First-principles data

DFT (PBEsol) predicts that the band of the bend of CH bonded to two C and Ru (mixed with the C-C stretch of CH bonded to two C and Ru; the 3rd highest in wavenumber of 6 such; 2 modes per cell) at the reacting site before the step O-Ru(C5H5)(CO)2* + H2O → O-Ru(OH)(CO)2* + CpH (earlier: RuCpEt(CO)2 binds at O-H and loses Et as C2H6) on α-cristobalite SiO₂(101) slab bearing 4.9 single silanols (≡Si-OH) per square nanometer of surface (1.6 nm² surface cell) (remark: such values missed their lab check in r2SCAN+rVV10) has a harmonic wavenumber (intensity-weighted mean) of 1044 cm-1.